compound, symmetry, system, theory, result
lead rhodium chloride PbRhCl6, R-3m, -, PBEsol+DMFT, largest screened d-shell local moment in the paramagnetic phase 0.128 μB; largest instantaneous d-shell magnetic moment 1.207 μB; quasiparticle mass enhancement factor m*/mb 1.043
Ni-Cu compound NiCu5, C2/m, -, PBEsol+DMFT, largest screened d-shell local moment in the paramagnetic phase 0.120 μB; largest instantaneous d-shell magnetic moment 0.959 μB; quasiparticle mass enhancement factor m*/mb 1.287
Ru-Rh compound RuRh3, P-6m2, -, PBEsol+DMFT, largest screened d-shell local moment in the paramagnetic phase 0.149 μB; largest instantaneous d-shell magnetic moment 1.609 μB; quasiparticle mass enhancement factor m*/mb 1.215
YCo2SiSb, I4mm, -, PBEsol+DMFT, largest screened d-shell local moment in the paramagnetic phase 0.366 μB; largest instantaneous d-shell magnetic moment 1.390 μB; quasiparticle mass enhancement factor m*/mb 1.659
calcium manganese tin germanide Ca4Mn4Sn3Ge, I4mm, same cell size and shape as Sr4Mn4Sn3Ge, PBEsol+DMFT, largest screened d-shell local moment in the paramagnetic phase 3.546 μB; largest instantaneous d-shell magnetic moment 3.677 μB
Sr2RuGa, R3m, +0.75% biaxial strain in the (0001) plane, PBEsol+DMFT, largest screened d-shell local moment in the paramagnetic phase 0.105 μB; largest instantaneous d-shell magnetic moment 1.383 μB; quasiparticle mass enhancement factor m*/mb 1.095
molybdenum vanadium sulfide MoV2S6, R-3, same cell size and shape as MoSn2S6, PBEsol+DMFT, largest screened d-shell local moment in the paramagnetic phase 1.976 μB; largest instantaneous d-shell magnetic moment 2.504 μB
PdInBi, P63mc, -, PBEsol+DMFT, largest screened d-shell local moment in the paramagnetic phase 0.000 μB; largest instantaneous d-shell magnetic moment 0.672 μB; quasiparticle mass enhancement factor m*/mb 1.007
Co-Al compound Co3Al2, R-3m, -, PBEsol+DMFT, largest screened d-shell local moment in the paramagnetic phase 0.531 μB; largest instantaneous d-shell magnetic moment 1.473 μB; quasiparticle mass enhancement factor m*/mb 1.906
lanthanum nickel zinc germanide LaNiZnGe2, I-4m2, -, PBEsol+DMFT, largest screened d-shell local moment in the paramagnetic phase 0.045 μB; largest instantaneous d-shell magnetic moment 0.974 μB; quasiparticle mass enhancement factor m*/mb 1.133
Hf-Ti-Zn-In compound HfTiZnIn, P4mm, -, PBEsol+DMFT, largest screened d-shell local moment in the paramagnetic phase 0.516 μB; largest instantaneous d-shell magnetic moment 1.755 μB; quasiparticle mass enhancement factor m*/mb 1.322
CaPdZnGa2, I-4m2, -, PBEsol+DMFT, largest screened d-shell local moment in the paramagnetic phase 0.006 μB; largest instantaneous d-shell magnetic moment 0.670 μB; quasiparticle mass enhancement factor m*/mb 1.004
LiNbO3-type ZnTiO3, R3c, -, PBEsol+DMFT, largest screened d-shell local moment in the paramagnetic phase 0.032 μB; largest instantaneous d-shell magnetic moment 1.169 μB
molybdenum iron indium nitride MoFe2InN, P4/mmm, -, PBEsol+DMFT, largest screened d-shell local moment in the paramagnetic phase 1.738 μB; largest instantaneous d-shell magnetic moment 2.279 μB
Cr-Mn-Sn compound Cr3MnSn2, P4mm, -, PBEsol+DMFT, largest screened d-shell local moment in the paramagnetic phase 1.282 μB; largest instantaneous d-shell magnetic moment 2.328 μB; quasiparticle mass enhancement factor m*/mb 1.949
La-Ru-Zn compound La4RuZn, Cmmm, -, PBEsol+DMFT, largest screened d-shell local moment in the paramagnetic phase 0.055 μB; largest instantaneous d-shell magnetic moment 1.459 μB; quasiparticle mass enhancement factor m*/mb 1.007